| Crystal | Space group | Method | Mean distance from Rb to its 12 nearest neighbours [Å] |
|---|---|---|---|
| Rb2SrSn2S4 | C2/m, #12 | HSE06 | 3.781 |
| ordered Cs1.5Rb0.5IrClBr5 | Pmm2, #25 | r2SCAN | 3.727 |